Computed values

According to r2SCAN on HSE06 geometries, F on O's site next to Zr on Hf's site in HfO2 (Pca21) (charge 0, spin 1/2, on the O site with 3 Hf at a mean 2.10 Å, about C1 symmetry, nucleus: Hf with 7 O at 2.04 to 2.26 Å, 3.48 Å from the atom with the most spin) (remark: hardly checked against measurements for such a metal; the electron may be partly the host's own; the isotropic part lacks core polarization) has an isotropic hyperfine coupling constant of ¹⁷⁷Hf of 6.38 MHz and a dipolar ¹⁷⁷Hf hyperfine coupling constant T (A∥ = a_iso + 2T) of -0.24 MHz.
At the harmonic transition-state theory on RPBE//rev-vdW-DF2 level, C2H4* dissociation to 2 CH2* on Ir(100) shows a log10 of the forward rate constant in s⁻¹ at 200 °C of 0.5, a log10 of the forward rate constant in s⁻¹ at 300 °C of 2.7, a log10 of the forward rate constant in s⁻¹ at 400 °C of 4.3, a log10(k_rev/s⁻¹) at 300 °C, per site at unit coverages of 2.6 and a log10 γ at 300 °C, γ = reaction probability per gas-surface collision of -6.3.
At the DD-RSH-CAM level, substitutional Au on the Hf site (Au_Hf) in HfZrO4 (P21, monoclinic) (ordered phase of the alloy) shows a 0–0 transition energy for electron capture starting from charge state -1 of 3.37 eV, a Franck-Condon shift d_FC for capture of an electron by a center of charge -1 of 1.44 eV, an avg. phonon energy (e⁻ capture at q = -1) of 74 meV, a Huang–Rhys factor (lower bound) for electron capture in the -1 charge state of 19.4, a classical ΔE_b for nonradiative electron capture at charge -1 of 0.65 eV and a PL peak position for radiative electron capture by the -1 charge state of 1.94 eV.
At the r²SCAN level, V_O near the orthorhombic HfO2(100)/amorphous SiO2 interface (5.7 Å into the orthorhombic HfO2 from interface 2, at a site bonded to 3 Hf, Fermi level at the VBM of orthorhombic HfO2, against O2 molecules) (remark: one site in one model; not checked against measurements) shows an E^f (q = +1) of 3.60 eV, an E^f (q = 0) of 6.94 eV, an E^f (q = -1) of 11.41 eV and an E^f (q = -2) of 15.88 eV.
At the r²SCAN level, a free-standing (112) slab, 0.66 nm thick, of NbP (I41md, tetragonal) (6-atomic-layer slab with inequivalent surfaces, ordered O overlayer adsorbed on the Nb-terminated top at a coverage of 3.4 atoms nm⁻², current in the [1-10] direction at 300 K) (remark: not checked against measurements) shows a Sharvin conductance per width G_Sh/W at a Fermi-level offset of -0.2 eV of 1.56 G₀/nm, a Sharvin conductance per width G_Sh/W at a Fermi-level offset of -0.1 eV of 1.70 G₀/nm, a Sharvin conductance per width G_Sh/W at a Fermi-level offset of +0.1 eV of 1.90 G₀/nm and a Sharvin conductance per width G_Sh/W at a Fermi-level offset of +0.2 eV of 2.44 G₀/nm.
According to r²SCAN, the Co-C pair (Co_i–C_Si) in diamond cubic Si (M_tot = 2 μ_B at q = +1, M_tot = 1 μ_B at q = 0) (remark: the pair isn't bound at some charges; one charge would lose its carrier to a band; this method missed its lab check) has a (0/1+) thermodynamic transition level above the valence band edge of -0.01 eV and a (0/1+) thermodynamic transition level below the conduction band edge of 0.79 eV.
According to transition-state theory on r2SCAN+rVV10, the reaction Si-C + HCl → Si-Cl + H-C of one molecule with one Si-C bond in hydrogen-free a-SiOC containing 9 at.% carbon (Si42C10O64 cell) (Si–C 1.89 Å, one bond taken as typical, target Si linked to 2 O and 2 C, outgoing C linked to 4 Si at 82°/112°/120° to the bond) (remark: not checked against measurements; the glass is a bond-switching model; no tunnelling or back reaction) has a pre-exponential factor including the ZPE term at 25 °C (log10 of the value in s⁻¹) of 13.0, a log10 of the rate constant in s⁻¹ from the pre-reaction complex at 400 °C of -11.8, a log₁₀ k_eff (effective rate per bond in s⁻¹, equilibrium with 1 bar gas, 400 °C) of -15.4, a pre-exponential factor including the ZPE term at 400 °C (log10 of the value in s⁻¹) of 12.3, a log10 of the rate constant in s⁻¹ from the pre-reaction complex at 900 °C of -1.7 and a log₁₀ k_eff (effective rate per bond in s⁻¹, equilibrium with 1 bar gas, 900 °C) of -6.3.
According to HSE06 on r2SCAN geometries, an H atom (neighbours Zn at 1.69 Å (which has 2 O), Zn at 1.79 Å (3 O); nearest O at 2.52 and 2.61 Å) at an O vacancy with one H 2.9 Å away (charge -1; as H on metal; the missing O was bonded to 1 Ga and 3 Zn; the metals nearest to the vacant site are Zn at 1.7 Å, Ga at 1.7 Å, Zn at 1.7 Å, Zn at 2.6 Å and Zn at 2.9 Å) in amorphous oxide with a metal composition of In:Ga:Zn = 1:3:6 (remark: such values missed their lab check, which had only other elements; a learned potential made the glass; metals trap two of the electrons, and in HSE06 such forms are almost never as stable as charge +1) has a ²H quadrupolar coupling constant (C_Q) of -0.038 MHz and a η (EFG) of 0.80.
At the r2SCAN+rVV10 level, the band of the O-H stretch of OH bonded to Hf (the lower in wavenumber of 2 such; one mode per cell) at the reacting site after the step O-H* + O-Hf(OH)3* → (O)2Hf(OH)2* + H2O (earlier: HfCl4 binds at O-H and loses Cl as HCl, then H2O replaces the grafted group's Cl with OH, releasing HCl (three times)) on amorphous SiO2 with 4.1 OH per nm² (1.5 nm² cell) (remark: such values missed their lab check in r2SCAN+rVV10; one small patch, and a learned potential made the glass; the product may have lower forms) shows a harmonic frequency ω of 3831 cm⁻¹, an anharmonicity-corrected wavenumber (Morse model) of 3647 cm⁻¹ and a ν̃_harm with H replaced by ²H of 2789 cm⁻¹.
At the HSE level, substitutional Be on the Zr site (Be_Zr) in baddeleyite (ZrO2) (charge -1, spin 1/2, about C1 symmetry, nucleus: Zr with 7 O at 2.05 to 2.21 Å, 2.2 Å from the atom with the most spin) (remark: this charge is never the stable one; the isotropic part is numerically unsure by about 3 MHz; the isotropic part lacks core polarization) shows a smallest-magnitude principal value of the ⁹¹Zr hyperfine tensor of 12.0 MHz, a ⁹¹Zr hyperfine interaction tensor eigenvalue of second-largest magnitude of 14.0 MHz and a ⁹¹Zr principal hyperfine coupling constant of largest magnitude of 15.0 MHz.
At the r2SCAN ΔSCF on r2SCAN+rVV10 geometries level, a C atom (bonded to 3 H and In; one of 3 alike) of intact adsorbed InMe3 on bare (101) surface of anatase TiO2 (surface coverage 0.86 nm⁻²) (remark: its lab check passed, but had no case like this) shows an E_B(C 1s) (adsorbate-free surface E_vac = 0, calibrated to one experimental line) of 288.32 eV.
According to rev-vdW-DF2, the elementary step SiH(CH3)3(ad) → Si(CH3)3(ad) + H(ad) on acac-modified Mo(110) (ligand density 2.3 nm⁻²) (1.75 nm² cell, acac: acetylacetonate) (remark: the layer has a lower arrangement that the search missed) has a r(Si···H) of the scissile bond in the transition structure of 1.85 Å, a magnitude of the imaginary frequency at the transition state in the rigid-slab approximation of 478 cm⁻¹, a Bader charge on the adsorbate in the transition state (net) of -0.26 e and a ZPVE correction to the forward barrier height of -0.04 eV.
According to G0W0@ωB97X-D3(BJ)//ωB97X-D3(BJ), gaseous BMe2 (name: dimethylboron) (remark: not checked against measurements) has a binding energy of occupied level 7, counted from the highest, with levels of like energy grouped of 15.1 eV, a binding energy of occupied level 8, counted from the highest, with levels of like energy grouped of 15.5 eV, a binding energy of occupied level 9, counted from the highest, with levels of like energy grouped of 22.5 eV and a binding energy of occupied level 10, counted from the highest, with levels of like energy grouped of 23.3 eV.
According to rev-vdW-DF2, an ordered monolayer of the alkyne C14H26 (R-C≡CH → RCC* + ½ H2, R = dodecyl) on bare Ag(111) (3.97 molecules per nm², 2 per cell) (remark: not checked against measurements) has a SAM formation energy per molecule vs the unfunctionalized surface and gas-phase precursor (negative if exothermic) of -0.97 eV, a SAM formation energy per area vs the unfunctionalized surface and gas-phase precursor (favorable when negative) of -3.9 eV/nm² and a work function of the unfunctionalized surface of 4.80 eV.
At the DD-PBE0 on HSE06 geometries level, Hf on Al's site next to Hf on Al's site in wurtzite AlN (P63mc) (charge -1, spin 1/2, about Cs symmetry, nucleus: Al with 4 N at 1.85 to 1.91 Å, 3.34 Å from the atom with the most spin, mean of 2 alike) (remark: the sign means little, as η is near 1) shows a ²⁷Al C_Q of -3.17 MHz.
According to transition-state theory with Eckart tunneling on r2SCAN-D4//ωB97X-D3(BJ), the gas-phase protolysis MnCp2 + CH3SH → Mn(CH3S)Cp + CpH (remark: the same calculation in ωB97M-V missed its lab check on rates; a ground state's spin is unsure) has a log₁₀ of the second-order rate constant (cm³ molecule⁻¹ s⁻¹) in the infinite-pressure limit at 100 °C of -13.8, a log₁₀ of the second-order rate constant (cm³ molecule⁻¹ s⁻¹) in the infinite-pressure limit at 200 °C of -13.9, a log₁₀ of the second-order rate constant (cm³ molecule⁻¹ s⁻¹) in the infinite-pressure limit at 300 °C of -13.9 and a log₁₀ of the second-order rate constant (cm³ molecule⁻¹ s⁻¹) in the infinite-pressure limit at 400 °C of -13.9.
At the HSE06 on r2SCAN geometries level, a Zn atom (neighbours O at 1.99, 2.02 and 2.04 Å; H at 1.58 Å; nearest metal Zn at 2.80 Å; 1.58 Å from the defect) at interstitial H (charge -1; as H on metal; nearest metals Zn at 1.6 Å, Zn at 1.8 Å, Ga at 3.2 Å, Ga at 3.4 Å and Zn at 3.5 Å) in amorphous GaZnO_x (Ga/Zn = 1/2) (remark: such values missed their lab check; a learned potential made the glass; usually not the lowest form at this charge; includes a lasting rearrangement of the glass) shows a ⁶⁷Zn NMR quadrupolar coupling parameter C_Q of 29.9 MHz and a η (EFG) of 0.69.
According to B3LYP-D4/C-PCM, the third transition state in the aqueous cleavage of the Ge-Ge bond of Ge(GeH3)(OH)2-GeH3 (a cluster model of germanium) by F⁻ (2 further explicit waters, etchant at 1 mol/L, associative path; at this point: H transfer) has a Ge-Ge bond distance (bond to the leaving group) of 4.112 Å and a magnitude of the imaginary wavenumber of 1392 cm⁻¹.
According to r2SCAN ΔSCF on r2SCAN+rVV10 geometries, an O atom (bonded to C; O-C 1.19 Å; one of 2 alike) of intact adsorbed dicobalt hexacarbonyl tert-butylacetylene on clean (010)-oriented NiSi surface (Pnma convention, b shorter than a and c) (surface coverage 0.44 nm⁻²) (remark: its lab check passed, but had no case like this; the thin slab distorts; the surface is metastable, as it has a lower form; partly dissociated, with a bond stretched by over 18%; a bond of the surface opens) has an O 1s core-level binding energy (CLBE, Fermi-level reference, aligned to one measured peak) of 530.76 eV.
At the ωB97X-D3(BJ) level, gaseous Ni(OH)(dmamp)⁻ (doublet, anion of: (1-dimethylamino-2-methyl-2-propoxo)(hydroxo)nickel) shows a zero point energy (ZPE) of 5.751 eV.
At the r2SCAN on HSE06 geometries level, the Zr-Zr pair (Zr_Al–Zr_Al) in α-Al2O3 (R-3c, rhombohedral) (charge -1, spin 1/2, about Ci symmetry, nucleus: Al with 6 O at 1.82 to 1.99 Å, 3.24 Å from the atom with the most spin, mean of 2 alike) (remark: the isotropic part lacks core polarization) shows a ²⁷Al isotropic hyperfine coupling constant of 21.2 MHz and a b(²⁷Al) = (A_∥ − A_iso)/2 of 0.41 MHz.
At the HSE06 on r2SCAN geometries level, a Zn atom (bonded to 4 O; 3.89 Å from the defect) at an O vacancy with one H 2.1 Å away (charge -1; as H on metal; the missing O was bonded to 1 In, 1 Ga and 1 Zn; the metals nearest to the vacant site are Zn at 1.5 Å, Ga at 1.6 Å, In at 2.4 Å, Ga at 3.1 Å and Zn at 3.3 Å) in amorphous oxide with a metal composition of In:Ga:Zn = 1:3:2 (remark: such values missed their lab check; a learned potential made the glass; the structure isn't a minimum in HSE06; metals trap two of the electrons, and in HSE06 such forms are almost never as stable as charge +1) shows a ⁶⁷Zn NMR quadrupolar coupling parameter C_Q of 20.4 MHz.
At the r2SCAN ΔSCF on r2SCAN+rVV10 geometries level, a Mo atom (in F6Mo; bonded to 6 F, and to O of the surface) of reacted MoF6 (turned into F6MoO (with O from the slab, on Ga)) on GaN(0001) with H2O adsorbed on a quarter of the first-layer Ga atoms and OH on all the others (surface coverage 0.95 nm⁻²) (remark: not checked against measurements; the slab has an unscreened polarization field; the surface is metastable, as it has a lower form; other products may be lower; less sure, as electrons probably drifted into a level that the hole pulls down; less sure for a transition metal in a compound) shows a Mo 3d5/2 chemical shift referenced to the molybdenum atom bonded to 6 F in the free MoF6 molecule of -4.36 eV and a core-hole screening part of the Mo 3d5/2 CLS relative to Mo coordinated to 6 F in an isolated MoF6 molecule of -1.95 eV.
At the LAK on r2SCAN geometries level, an O atom (bonded to 2 Ga and 1 Zn; 2.92 Å from the defect) at an O vacancy (charge 0; the missing O was bonded to 1 In and 3 Ga; nearest metals Ga at 1.4 Å, In at 2.0 Å, Ga at 2.3 Å, Ga at 2.6 Å and Ga at 3.5 Å) in amorphous oxide with a metal composition of In:Ga:Zn = 1:2:1 (remark: such values missed their lab check; a learned potential made the glass) shows a ¹⁷O NMR quadrupolar coupling parameter C_Q of 5.39 MHz.